Crystal & Space group & Case & Functional & Remark & Result \\
\hline
one Bi atom on defect-free freestanding single-layer 1T-PtSe2 & - & - & r2SCAN+rVV10 & this method missed its lab check; may not be converged & E_bind at the most favourable binding site, free-atom reference, positive when bound 0.78 eV; saddle-point energy for permeation relative to the free atom 1.93 eV; energy relative to bulk Bi at its deepest site 1.77 eV; energy of the penetration transition state referenced to bulk Bi 4.47 eV \\
the gas-phase reaction SiH3(NMe2) → SiH4 + MeN=CH2 & - & - & r2SCAN-D4//PBE0-D3(BJ) & not checked against measurements & reaction enthalpy change, ΔH_rxn (298 K) 136.8 kJ/mol \\
clean Ru(0001) & - & reaction [C5H6O2]H* + RuCp2 → [C5H6O2]Ru(C5H5)* + CpH (RuCp2 = bis(cyclopentadienyl)ruthenium) at a full inhibitor layer of acetylacetone (enol) (bound by Hacac → C5H7O2* + ½ H2; 2.5 per nm²), supercell area of 1.57 nm² & r2SCAN+rVV10 & - & q_B(reacting O, TS) from Bader charge analysis -1.16 e; q_B(reacting H, TS) from Bader charge analysis 0.42 e; q_B(reacting Ru, TS) from Bader charge analysis 0.78 e; q_B(reacting C, TS) from Bader charge analysis -0.17 e \\
gas-phase electron-impact dissociative ionization SiHClBr + e⁻ → Cl⁺ + SiHBr + 2e⁻ & - & - & CCSD(T)//ωB97X-D3(BJ) & not checked against measurements & E_th (thermochemical, 0 K) 16.16 eV \\
the reaction NH2* + O* → NH* + OH* on N-terminated ε-TaN(10-11) & - & - & RPBE//rev-vdW-DF2 & not checked against measurements & Δ_rE for separately adsorbed species 0.53 eV \\
amorphous InGaZnO4 & - & Ga atom (with a share of the trapped electrons; neighbours O at 1.89, 1.96 and 1.96 Å; nearest metal Ga at 2.51 Å; 1.84 Å from the defect) at an O vacancy (charge 0; the missing O was bonded to 1 In and 2 Ga; nearest metals Ga at 1.6 Å, Ga at 1.8 Å, In at 2.3 Å, Zn at 2.9 Å and Zn at 3.0 Å) & HSE06 ΔSCF on r2SCAN geometries & not checked against measurements; a learned potential made the glass & XPS chemical shift ΔE_b of the Ga 2p level relative to its mean in the defect-free film -0.30 eV \\
Mo self-diffusion along the Σ9 (114)[1-10] symmetric tilt grain boundary in bcc Mo & - & - & GGA-PBEsol & the same calculation in r2SCAN missed its lab check & diffusion activation energy along [1-10], including any defect formation 1.99 eV; diffusion activation energy along [22-1], including any defect formation 2.33 eV; activation energy in the easiest direction minus the bulk value -2.23 eV \\
free pair of neutral aluminum and titanium atoms & - & interaction energy as a fraction of the bare internuclear repulsion, lowest state identified & scalar-relativistic r2SCAN & not checked against measurements & screening function φ(0.15 Å) 0.365; screening function φ(0.2 Å) 0.279; screening function φ(0.25 Å) 0.220; screening function φ(0.3 Å) 0.180; screening function φ(0.35 Å) 0.147; screening function φ(0.4 Å) 0.118 \\
orthorhombic SrIn & Fdd2 & structure optimized with r2SCAN, axes chosen so that b > a > c & HSE06 + Boltzmann transport with a constant relaxation time & the same calculation in r2SCAN missed its lab check on Hall coefficients for a constant mean free path; its Fermi surface is small, so slight doping could change this greatly; so anisotropic that a polycrystal's value can lie far from the mean & ordinary Hall effect (OHE) coefficient in a weak a-axis magnetic field at 295 K (negative for electrons) -5.34 ×10⁻¹⁰ m³/C; low-field Hall coefficient R_0 for H ∥ b at T = 295 K 62.4 ×10⁻¹⁰ m³/C; low-field ordinary Hall coefficient R_H at 295 K for B ∥ c -54.9 ×10⁻¹⁰ m³/C; ordinary R_H at 295 K (low-field limit, directional average, negative if electron-like) 0.716 ×10⁻¹⁰ m³/C \\
gas-phase reaction [ZnMeBr]2 → 2 ZnMeBr & - & - & r2SCAN-D4//PBE0-D3(BJ) & not checked against measurements & enthalpy change of dissociation at 298 K 62.4 kJ/mol \\
a regular Si-O bond near the interface of SiO2 on Si(001) & - & 0.7 Å into the amorphous SiO2 from interface 1, total charge 0, reaction: among the atoms of Si-O + H2O, a step that breaks O-H and forms Si-O and O-H & HSE06 & one path at one site in one model; a more direct path may be much lower; the reactants have a lower arrangement; not checked against measurements & E_a (forward) 1.08 eV \\
amorphous WO3 with 4.1 OH per nm² (a model of tungsten's native oxide) & - & reaction O-H* + HfCl4 → O-HfCl3* + HCl at a full inhibitor layer of (dimethylamino)trimethylsilane (bound by SiMe3(NMe2) + H* → SiC3H9* + C2H7N; 2.7 per nm²), less one molecule per cell,, 1.46 nm² cell & ωB97M-V//r2SCAN+rVV10 & not checked against measurements; from a constrained structure, not a true saddle; one patch of a glass that a learned potential made & E_TS relative to the separated reactants 0.68 eV; E_TS − E_IS, with the adsorbed state as initial state (IS) 1.95 eV; transition-state destabilization by the inhibitor (positive if raised), inhibited minus uninhibited surface at their respective best sites 1.39 eV \\